Computed values

Compound & Symmetry & Functional & Computed band gap E$_{g}$ [eV] \\
\hline
K2PdS & Cmcm & DFT-HSE06 & 1.33 \\